Calculated properties

[PBEsol] Hf6PtSn (space group R-3, no. 148): mean atomic volume = 19.8 Å³/atom
[PBEsol] RbCl2 (space group I4/mmm), +1.5% biaxial strain in the (110) plane: mean atomic volume = 35.2 Å³/atom
[HSE06] Sc6Sn2As (space group P-62m, no. 189): mean atomic volume = 22.2 Å³/atom
[PET-OMat-S (machine-learned potential)] NiAuPd3In (space group P-6m2, no. 187) (remark: without LO-TO splitting): highest optical phonon frequency at Γ = 207 1/cm
[evGW0@r²SCAN] KSbI4 (space group C2/m, no. 12), (100) in-plane biaxial strain of +1.5%, no out-of-plane cell relaxation: calculated direct band gap = 2.959 eV
[optPBE-vdW] SiMnSe4 (space group C2/m), on the lattice of TiMnSe4: calculated VBM–CBM gap = 0.00 eV
[PET-OMat-S (machine-learned potential)] Y4Pd2ZnGa (space group R-3m), on the lattice of Y4Cu2ZnGa: VRH shear modulus G = 22.88 GPa, Young's modulus (Voigt–Reuss–Hill average) = 62.52 GPa, C11 = 113.3 GPa, C12 = 62.88 GPa, C13 = 58.79 GPa, C33 = 112.8 GPa
[PBEsol] Nb4CrMoB4 (space group P4/m, no. 83): formation energy per atom = -0.70 eV per atom